Q: What does r²SCAN molecular dynamics give for the recoil ejection of SiF from the surface of Cl/Si(100)-(2×1) (1 Cl per dimer atom, then Cl → F at 0.8 nm⁻²) (single trajectory, recoil energy 8.288 eV, whole SiF group kicked along the outward surface normal, 3 Si–Si bonds to the surface, group's Si atom 1.95 Å below the topmost atom, 1.18 nm² cell, 0 K)?
A: The height gain of the SiF after 9.09 fs is 0.52 Å, the height gain of the SiF after 19.07 fs is 1.02 Å, the height gain of the SiF after 31.17 fs is 1.51 Å, the height gain of the SiF after 46.39 fs is 2.01 Å, the height gain of the SiF after 64.98 fs is 2.56 Å and the height gain of the SiF after 82.83 fs is 3.03 Å.